Computed values

Cu₂Sb₂O₂SSe in P4mm, tetragonal by rev-vdW-DF2 -> volume 16 Å³/atom
La4SnSiGe4 in P4/m by r2SCAN (remark: doubtful) -> density of states within about 0.2 eV of the Fermi level 0.426 states/eV per atom
RuCrSb₂ in Pmc2₁, orthorhombic by PBEsol -> volume 18 Å³/atom
ordered Sn₀.₂₅Ge₀.₇₅O₂ in C2/m, monoclinic, +2% strain along [100], no Poisson relaxation by r2SCAN -> computed band gap 1.8 eV
Sr2Ca2Sb2S in I4/mmm by PET-OMAD-S (machine-learned potential) -> elastic constant C44 18.93 GPa, Poisson's ratio (Hill average) 0.234, longitudinal speed of sound in a polycrystal 4.321 km/s, transverse speed of sound in a polycrystal 2.547 km/s, elastic Debye temperature 265.0 K
HfCrRuAl in F-43m, +2.4% biaxial strain in the (111) plane, other dimensions held by PBEsol+DMFT -> largest lasting moment of a d shell in the paramagnet 3.196 μB, largest instantaneous moment of a d shell 3.474 μB
TiSiP in P4/nmm, tetragonal by r2SCAN -> volume 15 Å³/atom
Be₃Zn₄S₅Se₂ in R3m, rhombohedral by r2SCAN -> volume 18 Å³/atom
Ti₂FeCo₂ in Immm, orthorhombic, +2% strain along [001], no Poisson relaxation by EAM (force field) -> energy relative to the unstrained cell 3.848 meV/atom, uniaxial stress, positive in tension 4.287 GPa
ordered WSi₁.₅Ge₀.₅ in Amm2, orthorhombic by BEEF-vdW -> computed band gap 0.0 eV
CaYCo₂Si in Imm2, orthorhombic by PBEsol -> formation energy -0.4 eV/atom
ScSb₃Se₄Te₂, ultrathin sheet by HSE06 (remark: doubtful) -> ionization potential 6.0 eV